DFT results

We ran HSE06 with spin–orbit coupling on the interface of GaSb with Al0.0625Ga0.9375Sb, coherently strained to (001)-oriented Al0.625Ga0.375Sb and found that its barrier height for electrons going from GaSb to Al0.0625Ga0.9375Sb is 0.0193 eV, its barrier height for holes going from GaSb to Al0.0625Ga0.9375Sb is 0.0355 eV, its calculated band gap Eg of GaSb is 0.518 eV and its calculated band gap Eg of Al0.0625Ga0.9375Sb is 0.573 eV. We ran a dielectric-dependent hybrid with spin–orbit coupling on β-AlGaO3/β-Al0.5In0.25Ga1.25O3 on β-Ga2O3(010) and found that its barrier height for electrons going from β-AlGaO3 to β-Al0.5In0.25Ga1.25O3 is -0.854 eV, its calculated band gap Eg of β-AlGaO3 is 6.12 eV and its calculated band gap Eg of β-Al0.5In0.25Ga1.25O3 is 5.17 eV. We ran HSE06 with spin–orbit coupling on the interface of In0.4375Ga0.5625Sb with AlSb, coherently strained to (001)-oriented In0.25Al0.75Sb and found that its barrier height for electrons going from In0.4375Ga0.5625Sb to AlSb is 0.669 eV, its barrier height for holes going from In0.4375Ga0.5625Sb to AlSb is 0.446 eV, its calculated band gap Eg of In0.4375Ga0.5625Sb is 0.256 eV and its calculated band gap Eg of AlSb is 1.37 eV. We ran a dielectric-dependent hybrid with spin–orbit coupling on the interface of β-In0.25Ga1.75O3 with β-Al0.5In0.25Ga1.25O3, coherently strained to (010)-oriented β-Ga2O3 and found that its barrier height for electrons going from β-In0.25Ga1.75O3 to β-Al0.5In0.25Ga1.25O3 is 0.449 eV, its calculated band gap Eg of β-In0.25Ga1.75O3 is 4.85 eV and its calculated band gap Eg of β-Al0.5In0.25Ga1.25O3 is 5.17 eV. When the interface of Al0.4375Ga0.5625As0.3125P0.6875 with AlAs0.3125P0.6875, coherently strained to (001)-oriented AlAs0.3125P0.6875 is calculated with HSE06 with spin–orbit coupling, the barrier height for electrons going from Al0.4375Ga0.5625As0.3125P0.6875 to AlAs0.3125P0.6875 is -0.299 eV, the barrier height for holes going from Al0.4375Ga0.5625As0.3125P0.6875 to AlAs0.3125P0.6875 is 0.331 eV, the calculated band gap Eg of Al0.4375Ga0.5625As0.3125P0.6875 is 2.06 eV and the calculated band gap Eg of AlAs0.3125P0.6875 is 2.09 eV. We ran HSE06 with spin–orbit coupling on the interface of GaAs with In0.0625Ga0.9375As0.875P0.125, coherently strained to (001)-oriented GaAs and found that its barrier height for electrons going from GaAs to In0.0625Ga0.9375As0.875P0.125 is -0.0138 eV, its barrier height for holes going from GaAs to In0.0625Ga0.9375As0.875P0.125 is 0.0364 eV, its calculated band gap Eg of GaAs is 1.30 eV and its calculated band gap Eg of In0.0625Ga0.9375As0.875P0.125 is 1.33 eV. When SrHfO3/LaLuO3 on LaLuO3(001) is calculated with a dielectric-dependent hybrid with spin–orbit coupling (remark: this method failed a lab check: barrier for electrons), the barrier height for electrons going from SrHfO3 to LaLuO3 is 1.04 eV. We ran HSE06 with spin–orbit coupling on the interface of InP0.5625Sb0.4375 with In0.125Al0.875Sb, coherently strained to (001)-oriented In0.125Al0.875Sb and found that its barrier height for electrons going from InP0.5625Sb0.4375 to In0.125Al0.875Sb is 1.04 eV, its barrier height for holes going from InP0.5625Sb0.4375 to In0.125Al0.875Sb is -0.0111 eV, its calculated band gap Eg of InP0.5625Sb0.4375 is 0.455 eV and its calculated band gap Eg of In0.125Al0.875Sb is 1.49 eV.